Calculations on H transfer from adsorbed NH3 to adsorbed acac, giving Hacac* + NH2*, on Ir(100) (Hacac: acetylacetone (enol), acac: acetylacetonate) with rev-vdW-DF2 (remark: this method missed its lab check) yield a reaction barrier referenced to the separately adsorbed reactants of 0.98 eV. With HSE06 ΔSCF on r²SCAN+rVV10 geometries, we obtain for a surface O atom (bonded to 3 Al; 3.7 Å below the adsorbate-free surface's top heavy atom) beside intact adsorbed AlMe2(OiPr) on amorphous Al2O3 surface with F at an areal density of 7.2 atoms/nm² (at a coverage of 0.90/nm²) (remark: its lab check passed, but had no case like this; one small patch, and a learned potential made the glass; the surface is metastable, as it has a lower form; a bond of the surface opens) an O 1s core ionization energy (relative to the vacuum level of the surface with no adsorbate, calibrated using one experimental peak) of 537.48 eV and a ΔEB(O 1s) relative to the substrate line of -0.23 eV. With optB88-vdW on rev-vdW-DF2 geometries, we obtain for an ordered monolayer of the thiol C6H5F9S (R-SH → RS* + ½ H2, R = 1H,1H,2H,2H-perfluorohexyl) on clean Ru(0001) single-crystal surface (molecules packed at 2.27 per nm², 1 to a cell) (remark: not checked against measurements) a SAM formation energy per molecule vs the unfunctionalized surface and gas-phase precursor (negative if exothermic) of -2.68 eV. With HSE06 ΔSCF on r²SCAN+rVV10 geometries, we obtain for a Zr atom (in a molecule with no bond to the surface; bonded to 4 N) of intact adsorbed Zr(NEtMe)4 on α-cristobalite SiO2(101) with 2.4 OSiMe3 and 2.4 OH per nm² (coverage 0.61 per nm²) (remark: not checked against measurements; one of several forms of this termination; less sure for a transition metal in a compound) a core-level Zr 3d5/2 binding-energy shift (relative to Zr bonded to 4 N in gaseous Zr(NEtMe)4) of -0.61 eV. Calculations on the reaction Si-O + CH3OH → Si-OCH3 + H-O of one molecule with one Si-O bond in organosilicate glass (SiCOH) with one methyl group to each Si (modelled as Si22C22O33H66) (at one 1.62 Å bond picked as typical, with the attacked Si bonded to 3 O and 1 C, and the leaving O to 2 Si at an angle of 132° to the bond, in the product) with r²SCAN+rVV10 (remark: the glass is a bond-switching model) yield a Bader charge on the attacked Si atom of 3.14 e, a leaving O Bader charge of -1.51 e, a Bader charge of the molecule-derived O of -1.39 e and a net atomic charge of the transferred H from Bader analysis of 0.68 e. With r²SCAN+rVV10, we obtain for OH adsorbed on hydroxylated monoclinic ZrO2(-111), with 2.3 terminal OH, 2.3 bridging OH and 2.3 H2O per nm² (not dissociated, surface concentration 0.75E14 cm-2) a total Bader charge summed over the adsorbate atoms, net of nuclear charge of -0.67 e, an adsorbate-induced shift of the vacuum level of -0.02 eV and an absolute net spin population of the adsorbate from Hirshfeld analysis of 0.00 μ_B. With HSE06, we obtain for Cd on Sn's site in rutile SnO2 [P42/mnm] (charge +1, spin 3/2, about C1 symmetry, nucleus: Sn with 6 O at 1.99 to 2.12 Å, 2.12 Å from the atom with the most spin) a Voronoi spin population of the atom of -0.006 electrons, a s-projected spin magnetization within the atom's PAW sphere of -0.003 electrons, an atomic p spin population ρp (PAW sphere) of -0.007 electrons, a d contribution to the site's PAW-sphere spin magnetisation of -0.003 electrons and a f-orbital spin population in the atom's PAW sphere of 0.001 electrons. With PW6B95-D3(BJ)//ωB97X-D3(BJ), we obtain for the gas-phase ligand exchange Ir(Me-amd)(CO)2 + AlH3 → IrH(CO)2 + AlH2(Me-amd) (Me-amd: N,N'-dimethylacetamidinate) (remark: not checked against measurements; one step's saddle wasn't found in DFT; part of the path wasn't followed, so the barrier may be higher) a relative enthalpy ΔH of the singlet TS in step 1 of 2 at 298 K (separated reactants as zero) of -101.5 kJ mol⁻¹. With HSE06 on r²SCAN+rVV10 geometries, we obtain for 2H-MoTe2 (P63/mmc) with a substitutional Se_Te density of 5.4×10²⁰ cm⁻³ (2.08% of the Te sublattice) (neutral dopants periodically arranged in the layered bulk, cell fixed to the undoped r2SCAN+rVV10 one, spin-orbit interaction omitted) (remark: not checked against measurements) a ΔEV on doping (host-core aligned) of 0.005 eV, a VBM spectral weight of 100 %, a percentage contribution of selenium to the valence band maximum (VBM) of 0.6 %, a CBM shift upon doping, with host-core alignment of 0.010 eV, a CBM spectral weight of 99 % and a projection of the CBM state onto Se of 0.4 %. With r²SCAN+rVV10, we obtain for non-polar orthorhombic (Pbcn) ZrO2 with N on 3.12% of the anion sites and Cl on 3.12% of the anion sites (fully relaxed Zr32O60N2Cl2 supercell) a mean qB(Zr) of 2.68 e, a mean qB(O) of -1.35 e, a mean qB(N) of -1.74 e and a mean qB(Cl) of -0.71 e. Calculations on the reaction SiH2Cl2(g) → SiH2Cl* + Cl* (dissociative adsorption) at the two atoms of one dimer (bare Si and bare Si) on otherwise H-covered 3C-SiC(001)-2×1 (1.52 nm² cell) with RPBE//r²SCAN+rVV10 (remark: not checked against measurements) yield an adsorption energy before reaction (negative if bound) of 0.26 eV and an energy of reaction, from isolated reactants to product of -1.82 eV. Calculations on the CH4/IrO2(110) adsorption system with a bare substrate (not dissociated, surface concentration 0.83E14 cm-2) with r²SCAN+rVV10 (remark: the thin slab distorts) yield a shortest bond from adsorbate C to surface Ir of 2.47 angstrom, a shortest bond from adsorbate H to surface Ir of 1.86 angstrom and a maximum adsorption-induced C–H bond length change of 0.055 angstrom. With transition-state theory on r²SCAN+rVV10, we obtain for the reaction N-H* + Si2Cl6 → N-Si(SiCl3)Cl2* + HCl (first ligand exchange; SiCl3 = trichlorosilyl) on AlN(10-10) with every surface Al capped by one NH2 and every surface N by one H (0.93 nm² supercell) (remark: this method missed its lab check on barriers; the products lie above the transition state; the saddle may be that of another motion) a base-10 log of the elementary-step rate constant, in s⁻¹, from the adsorbed initial state at 100 °C of 8.1, a base-10 log of the elementary-step rate constant, in s⁻¹, from the adsorbed initial state at 200 °C of 9.1, a base-10 log of the elementary-step rate constant, in s⁻¹, from the adsorbed initial state at 300 °C of 9.8 and a base-10 log of the elementary-step rate constant, in s⁻¹, from the adsorbed initial state at 400 °C of 10.2. Calculations on the nearest metal to an H on metal at an O vacancy holding one H (charge -1; with two electrons trapped on metals) in a-In-Ga-O (cation ratio In:Ga = 1:1) with LAK ΔSCF on r²SCAN geometries (remark: not checked against measurements; a learned potential made the glass; some sites may ionize in a larger cell; some sites aren't minima in HSE06; some sites include a lasting rearrangement of the glass; most sites are probably less stable than at charge +1) yield a 1σ of the Ga 2p CLS (N = 18 sites with Ga as that atom) of 0.33 eV. With r²SCAN, we obtain for Al_Ir–V_Ir defect complex in Al3Ir [P63/mmc, hexagonal] (remark: this method missed its lab check on diffusion in compounds; its lowest form is Al vacancy plus 2 × Al on Ir's site; a lower path may exist; may depend on the cell's size; may not be converged with the cell's size; the crystal distorts easily, so it may depend on the cell) an activation energy for migration within the ab plane of 4.11 eV, a diffusion barrier within the basal plane with the lowest metastable state along the pathway as the energy zero of 3.29 eV, a transition-state energy for basal-plane migration, referenced to the unreconstructed defect of 3.68 eV, an Em along c of 4.11 eV, a migration energy along c, referenced to the lowest-energy metastable state on the migration path of 3.29 eV and an activated-state energy for defect transport in the c direction, measured from the unreconstructed structure of 3.68 eV. With r²SCAN, we obtain for interstitial C next to a vacancy of Ti in TiSi2 [Fddd] (in a hole beside the vacant site, with a the shortest axis and c the longest) (remark: not checked against measurements) a defect formation energy relative to the lowest-energy C site at the Ti-rich limit where a native defect becomes spontaneous of 3.52 eV, a defect formation energy relative to the lowest-energy C site at the Si-rich limit where a native defect becomes spontaneous of 0.00 eV and a formation energy relative to the most stable C site, at the midpoint of the chemical potential range of 1.69 eV. Calculations on an ordered monolayer of the carboxylic acid C7H6O2 (R-COOH → RCOO* + ½ H2, R = phenyl) on clean Pt(111) single-crystal surface (molecules packed at 3.75 per nm², 1 to a cell) with BEEF-vdW on rev-vdW-DF2 geometries (remark: not checked against measurements) yield a SAM formation energy per molecule vs the unfunctionalized surface and gas-phase precursor (negative if exothermic) of -0.20 eV and a work function Φ of the uncoated substrate of 5.93 eV. Calculations on the gas-phase ligand exchange Rh(MeCp)(chd) + Al(CH3)3 → Rh(CH3)(chd) + Al(MeCp)(CH3)2 (chd: 1,3-cyclohexadiene) with ωB97X-D3(BJ) yield a Rh–C interatomic distance for the bond that reacts in the first reactant of 2.20 angstrom, a Mayer bond order of the reacting Rh-C bond in the first reactant of 1.85, a first reactant's Hirshfeld charge on rhodium of 0.33 e, a length of the aluminum–carbon bond that reacts in the second reactant of 1.96 angstrom, a MBO(Al–C) for the reacting bond in the second reactant of 1.05 and a Hirshfeld charge on Al in the second reactant of 0.59 e. With r²SCAN, we obtain for an O atom (bonded to 3 Zn; 2.86 Å from the defect) at interstitial H (charge +1; as a hydroxyl; nearest metals Ga at 2.5 Å, Zn at 2.6 Å, Zn at 2.9 Å, Zn at 2.9 Å and Zn at 3.0 Å) in amorphous Ga-Zn oxide (Ga:Zn = 1:5) (remark: such values missed their lab check; a learned potential made the glass) a ¹⁷O QCC (C_Q) of 4.00 MHz and an asymmetry parameter of the nuclear quadrupole interaction of 0.33. With RPBE//rev-vdW-DF2, we obtain for Si2H6* → SiH3SiH2* + H* on I-precovered, Si-terminated TaSi2(10-12) (6.5 I/nm²) (surface cell area 1.53 nm²) (remark: the surface itself rearranges; the layer rearranges into a higher form than its reference, and a lower one may exist; the search may have missed a lower arrangement of the layer; it binds differently on the clean surface; the clean surface's value is doubtful) a coverage-induced shift of the transition-state energy from its clean-surface value, both relative to the gas phase of 2.42 eV. Calculations on an In atom (neighbours O at 2.08, 2.14, 2.17, 2.17, 2.24 and 2.29 Å; nearest metal Ga at 3.23 Å; 2.13 Å from the defect) at an O vacancy (charge +2; the missing O was bonded to 3 In; nearest metals In at 1.8 Å, In at 2.1 Å, In at 2.5 Å, In at 3.3 Å and Ga at 3.3 Å) in a-In-Ga-O (cation ratio In:Ga = 2:1) with HSE06 on r²SCAN geometries (remark: such values missed their lab check, which had only other elements; a learned potential made the glass; includes a lasting rearrangement of the glass) yield a ¹¹⁵In quadrupole coupling C_Q (eQV_zz/h) of -184 MHz and an asymmetry parameter of the nuclear quadrupole interaction of 0.28. With a mean-field microkinetic model on optB88-vdW//rev-vdW-DF2 (worse than guessing on published processes), we obtain for CoSi2-on-CoSi2(111) thermal ALD (Si-terminated starting surface, CoH(PF3)4 pulse then SiH4 pulse) (doses: 10 Pa for 2 s then 100 Pa for 10 s, with 5 s purges) (remark: this model missed its lab check; growth from the precursor alone may be false; unlimited, CVD-like growth from an endless supply of gas; the precursor alone deposits more if its residues can form a compound) a net Co GPC at 400 °C of 1.2 atoms/nm² and a net Si GPC at 400 °C of 2.4 atoms/nm². Calculations on an In atom (with a share of the trapped electrons; neighbours O at 2.12, 2.14, 2.17 and 2.29 Å; nearest metal Ga at 2.66 Å; 1.8 Å from the defect) at an O vacancy (charge 0; the missing O was bonded to 1 In and 2 Ga; nearest metals Ga at 1.5 Å, In at 1.8 Å, Ga at 2.3 Å, Ga at 3.2 Å and Ga at 3.4 Å) in a-In-Ga-O (cation ratio In:Ga = 1:5) with r²SCAN ΔSCF (remark: not checked against measurements; a learned potential made the glass) yield an In 3d chemical shift in binding energy, referenced to the average of all In sites in the defect-free film of -0.19 eV. With r²SCAN, we obtain for cubic In2O3 (space group Ia-3) in which Te replaces 3.12% of the In atoms (9.5×10²⁰ cm⁻³) (dopants: neutral and periodic, site neighbors: 6 O, lattice: undoped r2SCAN, site symmetry: 3, SOC: off) (remark: not checked against measurements; another form is close in energy, and other methods may prefer it) a Fermi level position above the CBM (pristine host, same electron density, compensating jellium) of 1.212 eV.